Simulation summary

We ran r²SCAN on Sr3NiInO6 [R-3c] (remark: the magnetic order is undecided) and found that its net moment is 0.09 μB per atom.
We ran PBE on Rh2P (dirhodium phosphide) [Fm-3m, cubic] and found that its net moment is 0.00 μB per atom.
When LiAuSe2 [C2/m] is calculated with r²SCAN, the net moment is 0.00 μB per atom.
When Li7AlO2(PO4)2 [P2_1, monoclinic] is calculated with r²SCAN, the net moment is 0.00 μB per atom.
When K2NaAs [F-43m] is calculated with r²SCAN, the net moment is 0.00 μB per atom.
We ran r²SCAN on TaPt2Zn [P4/mmm, tetragonal] and found that its net moment is 0.00 μB per atom.
We ran r²SCAN on melilite-type Ba2MnSi2O7 (remark: the magnetic order is undecided) and found that its net moment is 0.00 μB per atom.
We ran r²SCAN+rVV10 on BaPbBr4 [P-1] and found that its net moment is 0.00 μB per atom.
When V2IrC [P63/mmc] is calculated with r²SCAN, the net moment is 0.00 μB per atom.
When Fe2SiO6 [P42/mnm] is calculated with r²SCAN+U, the net moment is 0.00 μB per atom.
We ran PBE on Li3SbS3 (lithium thioantimonite) [R3c, rhombohedral] and found that its net moment is 0.00 μB per atom.
When Tl2PtBrCl3 [Amm2] is calculated with r²SCAN+rVV10, the net moment is 0.00 μB per atom.